Compound & Space group & Functional & Result \\
\hline
sillenite Bi$_{12}$GeO$_{20}$ & - & the study of doping limits (r2SCAN, against HSE06's band edges) & n-type doping limit below the conduction-band bottom 0.62 eV; p-type doping limit above the valence-band top 1.21 eV \\
rhombohedral Bi$_{3}$ScO$_{6}$ & R$\bar{3}$, no. 148 & the study of doping limits (r2SCAN, against HSE06's band edges) & n-type doping limit below the conduction-band bottom 1.37 eV \\
roquesite (CuInS$_{2}$) & - & the study of doping limits (r2SCAN, against HSE06's band edges) & n-type doping limit below the conduction-band bottom -0.26 eV; p-type doping limit above the valence-band top -0.15 eV \\
Nd2HgO4 & C2/m & the study of doping limits (r2SCAN, against HSE06's band edges) & n-type doping limit below the conduction-band bottom 0.78 eV; p-type doping limit above the valence-band top 1.00 eV \\
tetragonal KAlTe$_{2}$ & I4/mcm, no. 140 & the study of doping limits (r2SCAN, against HSE06's band edges) & n-type doping limit below the conduction-band bottom 0.66 eV \\
wurtzite MgTe & - & the study of doping limits (r2SCAN, against HSE06's band edges) & n-type doping limit below the conduction-band bottom -0.05 eV; p-type doping limit above the valence-band top 0.13 eV \\
trigonal SrBi$_{4}$Te$_{7}$ & P$\bar{3}$m1, no. 164 & the study of doping limits (r2SCAN+rVV10, against HSE06's band edges) & n-type doping limit below the conduction-band bottom 0.338 eV; p-type doping limit above the valence-band top 0.47 eV \\
SrCaAl2Si2N6 & P1 & the study of doping limits (r2SCAN, against HSE06's band edges) & n-type doping limit below the conduction-band bottom 1.50 eV; p-type doping limit above the valence-band top 1.22 eV \\